We ran SevenNet-l3i5 (machine-learned potential) on orthorhombic lead(II) zirconate (space group Pnma) and found that its energy relative to the Pm-3m structure is -48.97 meV/atom. When hexagonal Si3As4 (space group P63/m) is calculated with PW91, the volume is 25.5 Å³ per atom. We ran DFT-PBE on SbInS2 (space group P-6m2) (remark: without LO-TO splitting) and found that its highest zone-center phonon frequency is 271 cm⁻¹. We ran MACE-MPA-0 (machine-learned potential) on hexagonal AgBGe (space group P63/mmc) (remark: doubtful: it relaxed to a cell whose proportions differ from the given one's by over 8%) and found that its elastic constant C44 is 5.37 GPa.